Computed values

nickel monosilicide (Pnma, orthorhombic), randomly placed Al atoms on Si sites, defect-to-lattice-site ratio 3.1:100, corresponding to 6% of the silicon positions by r2SCAN on PBEsol geometries => density of states at the Fermi level 0.24 states/(eV atom)
La/Mo co-doped tetragonal Hf$_{0.5}$Zr$_{0.5}$O$_{2}$ (P42/nmc) with 12.5% La and 6.25% Mo on the cation sites, zero pressure, one Hf$_{13}$Zr$_{13}$La$_{4}$Mo$_{2}$O$_{64}$ SQS by HSE06 on r2SCAN+rVV10 geometries (remark: not checked against measurements; the tetragonal cell is distorted, and is tetragonal only on average) => E$_{HOMO}$ − E$_{HOMO}$(polar Pca2_1 phase), anion-aligned -0.04 eV, conduction band edge relative to that of the polar Pca21 phase, with levels aligned at the anions 0.45 eV
initially bare tetragonal SrTiO3(001), SrO-ended, after replacing 0.8 O per nm² by 2 F each, reaction O(surface) + F2(g) → 2 F(surface) + 1/2 O2(g), 1.21 nm² cell by rev-vdW-DF2//r2SCAN+rVV10 (remark: not checked against measurements) => mean energy change of the reaction on going from zero to this coverage -5.57 eV
H3PO4-mediated Si–N bond cleavage in the Si(OH)3-NHSi(OH)3 cluster model of SiN_x in water, 3 further explicit waters, etchant at 1 mol/L, associative path by ωB97M-V/C-PCM//B3LYP-D4 (remark: this method missed its lab check; the change with temperature is unreliable; ωB97M-V's Si-N barriers are far below those from measured etch rates) => log10 of the reaction rate per bond in 1/s from the Eyring equation at 80 °C with 1 M etchant 6.0, log10 of the reaction rate per bond in 1/s from the Eyring equation at 160 °C with 1 M etchant 4.9
NH$_{2}$NH on Mo(110) with 1.1 preadsorbed C$_{6}$H$_{6}$ per nm², simulation cell of 1.75 nm² in the surface plane by optB88-vdW//rev-vdW-DF2 (remark: the same calculation in rev-vdW-DF2 missed its lab check on clean surfaces) => formation energy (reference species: NH$_{3}$(g), H$_{2}$(g)) -0.30 eV
tungsten carbide (P$\bar{6}$m2, hexagonal), vacancy-mediated migration of palladium, substituting for W, as a complex with a vacant W site by r2SCAN => Bader atomic charge of palladium in the transition-state configuration 0.22 e, Pd magnetic moment at the saddle point 0 μB, V$_{rel}$ (saddle point) 1.2 Å³, nearest palladium-carbon distance at the transition state 2.25 Å, nearest palladium-tungsten distance at the transition state 2.81 Å
wurtzite GaN with Li on 12.5% of the cation sites and Zr on 25% of the cation sites, stress-free, one quasi-random Ga30Zr12Li6N48 cell, uniform polarization reversal through the layered hexagonal structure by HSE06 on r2SCAN+rVV10 geometries (remark: not checked against measurements) => barrier height for polarization switching 147.3 meV per formula unit
amorphous In-Ga-Zn oxide (In:Ga:Zn = 1:3:2), O atom (bonded to 2 Ga and 1 Zn; 1.67 Å from the defect) at interstitial H (charge +1; as a hydroxyl; nearest metals Zn at 2.3 Å, Ga at 2.3 Å, Zn at 2.8 Å, Ga at 2.9 Å and Ga at 3.0 Å) by r2SCAN (remark: such values missed their lab check; a learned potential made the glass; includes a lasting rearrangement of the glass) => ¹⁷O QCC (C_Q) 3.93 MHz, asymmetry η$_{Q}$ of the quadrupole coupling tensor 0.61
amorphous Zr$_{2}$Al$_{2}$O$_{7}$ with one added W atom, charge q = +5, E$_{F}$ − E$_{VBM}$ = E$_{g}$/2, mean of the per-cell minimum-energy sites by r2SCAN+rVV10 on r2SCAN geometries (remark: not checked against measurements; a learned potential made the glass) => E$_{sol}$ vs. bulk W 1.67 eV, E$_{sol}$ vs. isolated W atom -6.69 eV
amorphous In-Ga-Zn oxide (In:Ga:Zn = 2:3:1), O atom (bonded to 2 In and 1 Ga; 3.36 Å from the defect) at an O vacancy (charge 0; the missing O was bonded to 2 In and 2 Ga; nearest metals Ga at 1.6 Å, In at 2.0 Å, In at 2.2 Å, Ga at 2.2 Å and Zn at 3.5 Å) by r2SCAN (remark: not checked against measurements; a learned potential made the glass; with the core hole its sign may differ) => O 1s BE shift (initial state only) vs. mean O BE of the defect-free film -0.02 eV, O 1s binding energy shift in the initial-state approximation, relative to the same atom without the defect -0.02 eV
precursor complex in the gas-phase ligand metathesis of MoO$_{2}$Br$_{2}$ with In(CH$_{3}$)$_{3}$ giving MoO$_{2}$(CH$_{3}$)Br and In(CH$_{3}$)$_{2}$Br, singlet spin state by ωB97X-D3(BJ) => S$_{rel}$ (298 K, 1 bar, separated reactants as zero) -157.1 J/(mol K), Hirshfeld charge of the first reactant fragment 0.13 e
zinc and silicon co-doped Al$_{0.67}$Sc$_{0.33}$N, hexagonal BN-like polymorph with planarity enforced, 2.08% and 2.08% of cation sites respectively, zero pressure, one Al$_{30}$Sc$_{16}$SiZnN$_{48}$ SQS by r2SCAN+rVV10 => effective coordination number of Si 4.4, average bond length l$_{av}$ of Si 1.855 Å, effective coordination number of N 4.5, average bond length l$_{av}$ of N 2.010 Å
wurtzite GaN (P63mc), Be on Ga's site next to Fe on Ga's site, charge -1, spin 5/2, about C1 symmetry, nucleus: Ga with 4 N at 1.93 to 1.96 Å, 3.22 Å from the atom with the most spin by PBEsol on HSE06 geometries (remark: the isotropic part lacks core polarization) => ⁶⁹Ga isotropic hyperfine coupling 11.3 MHz, axial hyperfine coupling constant b of ⁶⁹Ga (with A∥ = a + 2b) 1.13 MHz
MgZn$_{3}$Se$_{4}$ (P$\bar{4}$3m, cubic), cobalt substituting for magnesium, ordered compound, μ$_{i}$ set to the pure elements by rev-vdW-DF2 with HSE06 band edges (remark: not checked against measurements) => formation energy (E$_{F}$ = E$_{g}$/2) 2.73 eV, energetically most favorable charge state, Fermi level halfway between VBM and CBM 0.00 e
In-Zn-O in the amorphous phase (In:Zn at. ratio 5:1), O atom (bonded to 3 In and 1 Zn; 3.41 Å from the defect) at interstitial H (charge -1; as a hydroxyl; nearest metals In at 2.6 Å, In at 2.6 Å, In at 2.7 Å, Zn at 2.9 Å and In at 2.9 Å) by r2SCAN (remark: such values missed their lab check; a learned potential made the glass; it may ionize in a larger cell; metals trap two of the electrons, and in HSE06 such forms are almost never as stable as charge +1; includes a lasting rearrangement of the glass) => ¹⁷O QCC (C_Q) 2.95 MHz, asymmetry η$_{Q}$ of the quadrupole coupling tensor 0.38
electron-impact ion-pair formation from gas-phase WFCl$_{5}$ giving WFCl$_{4}$⁺ and Cl⁻ by CCSD(T)//ωB97X-D3(BJ) (remark: not checked against measurements; some of this molecule's thresholds have a large triples correction) => thermodynamic threshold energy at 0 K 7.31 eV
gas-phase adduct of SiF$_{2}$(OH)$_{2}$ with H$_{2}$O preceding protonolysis to SiF(OH)$_{3}$ and HF, singlet spin state by ωB97X-D3(BJ) => S$_{rel}$ (298 K, 1 bar, separated reactants as zero) -133.7 J/(mol K), Hirshfeld charge of the first reactant fragment -0.07 e
nickel disilicide (Fm$\bar{3}$m, cubic), nickel vacancy ($\mathrm{V_{Ni}}$) diffusion, self-diffusion, element-rich limits from the pure elements or the onset of spontaneous vacancy formation, other compounds neglected by optB86b-vdW on r2SCAN geometries (remark: the same calculation in r2SCAN missed its lab check; diffusion in real samples may be far faster) => Ni-rich activation energy for diffusion via equilibrium vacancies 5.17 eV, Si-rich activation energy for diffusion via equilibrium vacancies 4.18 eV
aqueous-phase reaction SiH$_{3}$-SiH$_{3}$ + OH⁻ (Si–Si cleavage, Si cluster model), cluster-continuum, 1 added explicit waters, etchant at 1 M, addition–elimination via an adduct by r2SCAN-D4/SMD//B3LYP-D4 (remark: this method missed its lab check; with so few waters the separated reactants lie too high, so the etchant seems too reactive) => Gibbs energy change ΔG for forming the prereaction complex from the separated reactants at 25 °C 25.0 kJ/mol, ΔG$_{TS1}$ relative to the sum of the isolated reactants (Si–O bond making, T = 25 °C) 34.1 kJ/mol, G(first intermediate, adduct) − G(separated reactants) at 25 °C 9.0 kJ/mol, Gibbs free energy of TS2 (Si–Si bond cleavage) relative to the separated reactants at 25 °C 20.5 kJ/mol, ΔG of the second intermediate vs. separated reactants (bond broken, new group bound to the center, 25 °C) -5.6 kJ/mol, Gibbs free energy of TS3 (H transfer) relative to the separated reactants at 25 °C -11.5 kJ/mol
titanium monosilicide(101) surface (Pnma, orthorhombic), FeB type, b < c < a, 15.8 Å slab relaxed in a 1×1 surface cell, cleaved between planes 0.38 Å apart, Ti-terminated on both sides, Ti atom 1.14 Å beneath the outermost atom by r2SCAN (remark: r2SCAN probably overstates the clean faces' magnetism) => out-of-plane displacement Δz from the bulk site (positive outward) 0.03 Å, lateral atomic relaxation from the bulk-truncated position 0.04 Å, Bader charge 1.25 e, nearest Ti–Si separation 2.653 Å
bare Ir(111), ordered monolayer of the amine C8H19N (R-NH2 → RNH2*, R = octyl), 4.49 molecules per nm², 2 per cell by rev-vdW-DF2 (remark: this kind of calculation missed its lab check) => ML thickness (top atom of uncoated substrate to top atom of film, leaving out H) 10.5 Å
In-Ga-O in the amorphous phase (In:Ga at. ratio 2:1), O atom (bonded to 2 In and 1 Ga; 3.96 Å from the defect) at an O vacancy (charge 0; the missing O was bonded to 2 In and 1 Ga; nearest metals In at 1.7 Å, In at 1.9 Å, Ga at 2.0 Å, In at 3.6 Å and In at 3.8 Å) by LAK on r2SCAN geometries (remark: such values missed their lab check; a learned potential made the glass) => ¹⁷O QCC (C_Q) 4.62 MHz
low-density amorphous structure of InGaZnO$_{4}$ at 4.75 grams per cubic centimetre, H on metal at an O vacancy holding one H (charge +1) by LAK on r2SCAN geometries (remark: such values missed their lab check, which had only other elements; a learned potential made the glass; some sites include a lasting rearrangement of the glass) => avg. absolute ²H QCC (C_Q, 24 sites) 0.060 MHz, min abs(C_Q) for ²H over 24 sites 0.030 MHz, maximum magnitude of the ²H quadrupolar coupling constant C_Q over 24 sites 0.085 MHz, spread (1 s.d.) in the absolute value of the nuclear quadrupole coupling constant C_Q of ²H among 24 sites 0.015 MHz
cleavage of the Si–N bond by aqueous OH⁻ in the SiF$_{3}$-NHBH$_{2}$ cluster model of SiBN, 1 M etchant, 3 more waters treated explicitly, associative channel, distinct from the lowest-lying path found by PBE0-D3(BJ)/SMD//B3LYP-D4 (remark: this method missed its lab check; ωB97M-V's Si-N barriers are far below those from measured etch rates) => Gibbs free energy barrier at 25 °C (largest rise from the reactants or any preceding minimum) 88.9 kJ/mol